Simulation summary

We ran GLLB-SC on wurtzite AlN [P63mc] and found that its theoretical band gap Eg is 6.45 eV. Experimentally, it has a band gap of 6.2 eV (2H, 300 K).